DFT results

A surface Ta atom (bonded to H and 10 Ta, and to Si of the adsorbate; level with the adsorbate-free surface's top heavy atom) beside reacted SiH2I2 (split into SiH (on Ta), H (on Ta) and 2 × I (on Ta)) on pristine Ta(110) (surface coverage 0.81 nm⁻²) was studied in r²SCAN+rVV10 (remark: other products may be lower), where its d_Ta-H equals 1.99 Å, its lower end of the Ta–Ta bond-length range equals 2.77 Å, its max. Ta-Ta bond distance equals 3.53 Å and its distance from surface Ta to the bonded Si atom of the adsorbate equals 2.56 Å.